formula, space group, method, result
AlIrRhTi, F-43m, r2SCAN, wavelength (dip in reflectance) 460 nm; reflectance (dip in reflectance) 41 %
Pt8Si, I4/mmm, r2SCAN, mean Bader charge (Pt) -0.14 e; mean Bader charge (Si) 1.11 e
Sn3Rh9Ca3Si2, P-62m, r2SCAN, unscreened plasma energy of free electrons 2.37 eV; least unscreened plasma energy over polarisations 1.84 eV; lowest plasmon 12.52 eV; sunlight absorbed by an opaque piece 46 %; daylight through a 10 nm film 26 %; width of hyperbolic range 0.00 eV
HgH2S, C2/m, r2SCAN+rVV10, hole mass (along b) 0.63 m_e; hole mass (at 3° from [10−1]) 0.97 m_e; hole mass (at 26° from the normal to the bc plane) 1.7 m_e
Al4Ag2Sc3, C2/m, r2SCAN, states at the Fermi level per eV per atom of its element (Sc 3d) 1.13; states at the Fermi level per eV per atom of its element (Ag 4d) 0.091; states at the Fermi level per eV per atom of its element (Al 3p) 0.30
SrCu4Bi, F-43m, r2SCAN, interband ε2 (3 eV) 13; interband ε2 (5 eV) 6.5
Al3Cr4Sc2C3, C2/c, r2SCAN, mean Bader charge (Sc) 1.61 e; mean Bader charge (Cr) 0.68 e; mean Bader charge (Al) -0.31 e; mean Bader charge (C) -1.67 e
Tl3Na3GeI8, R-3m, r2SCAN+rVV10, "electrons per atom (filled shells, Tl 6s) 2.0; band centre from the valence band top (filled shells, Tl 6s) -4.12 eV; electrons per atom (filled shells, Tl 6p) 0.9; electrons per atom (filled shells, Ge 4s) 2.0; band centre from the valence band top (filled shells, Ge 4s) -6.48 eV; electrons per atom (filled shells, Ge 4p) 1.8"